Compound & Symmetry & System & Theory & Remark & Result & experiment \\
\hline
SrAl$_{2}$ & Fd-3m & on the lattice of CaAl2 & PW91 & - & density of states within about 0.2 eV of the Fermi level 0.459 states/eV per atom & - \\
TaRuCo$_{2}$ & P4/mmm & - & LDA & - & density of states within about 0.2 eV of the Fermi level 1.003 states/eV per atom; mean Fermi velocity 3.369 10⁵ m/s & - \\
AgAu2 & Immm & -4.5% biaxial strain in the (001) plane, other dimensions held & revPBE & - & density of states within about 0.2 eV of the Fermi level 0.256 states/eV per atom; mean Fermi velocity 12.37 10⁵ m/s & - \\
NaScMn$_{4}$As$_{4}$ & C2/m & +2% biaxial strain in the (010) plane & PBE & - & density of states within about 0.2 eV of the Fermi level 0.602 states/eV per atom; spin polarisation near the Fermi level -11.35 %; largest spin moment on one atom 2.032 μB & - \\
fcc Ag & - & at 4.5 GPa & PBEsol & - & density of states within about 0.2 eV of the Fermi level 0.257 states/eV per atom; mean Fermi velocity 14.33 10⁵ m/s; Drude plasma energy (mean over directions) 9.339 eV; resistivity times mean free path, ρλ (mean over directions) 8.180 10⁻¹⁶ Ω m² & Ag (Fm-3m) at ambient pressure: plasma energy = 9.2 eV (Drude fit with constant interband permittivity) \\
double perovskite Ba$_{2}$CaIrO$_{6}$ & - & +1.6% uniaxial strain along [001] & r2SCAN & not the ground state; doubtful & density of states within about 0.2 eV of the Fermi level 0.924 states/eV per atom & - \\
HfN & P6$_{3}$/mmc & -1% biaxial strain in the (0001) plane & LDA & - & density of states within about 0.2 eV of the Fermi level 0.269 states/eV per atom & - \\
MoCoNiSi$_{6}$ & Imm2 & - & PBE & - & density of states within about 0.2 eV of the Fermi level 0.295 states/eV per atom & - \\
AuCoAs$_{2}$ & P-3m1 & +1.5% biaxial strain in the (10-10) plane & PBE & - & density of states within about 0.2 eV of the Fermi level 0.744 states/eV per atom; mean Fermi velocity 3.813 10⁵ m/s; energy relative to the unstrained cell 3.155 meV/atom; mean in-plane stress, positive in tension 1.886 GPa & - \\
EuAg$_{3}$Hg$_{2}$ & Cmmm & - & LDA (VWN) & doubtful & density of states within about 0.2 eV of the Fermi level 0.740 states/eV per atom; spin polarisation near the Fermi level 38.14 % & - \\
Cd$_{2}$SeTe & R-3m & - & revPBE+D3(BJ) & - & density of states within about 0.2 eV of the Fermi level 0.296 states/eV per atom; mean Fermi velocity 4.574 10⁵ m/s & - \\
WRuP$_{2}$Cl$_{2}$ & P-6m2 & - & r2SCAN & - & density of states within about 0.2 eV of the Fermi level 0.441 states/eV per atom & - \\
MoGeSi & I4mm & +1.5% biaxial strain in the (001) plane & PBEsol & doubtful & density of states within about 0.2 eV of the Fermi level 0.114 states/eV per atom & - \\
PtNi$_{3}$Al$_{4}$ & P4/mmm & - & LDA (VWN) & - & density of states within about 0.2 eV of the Fermi level 0.406 states/eV per atom & - \\
HfWCAl & R3m & - & PBE & - & density of states within about 0.2 eV of the Fermi level 0.448 states/eV per atom; mean Fermi velocity 4.045 10⁵ m/s & - \\
NbMoAl$_{6}$ & P4/mmm & at 16 GPa & optB86b-vdW & - & density of states within about 0.2 eV of the Fermi level 0.434 states/eV per atom & - \\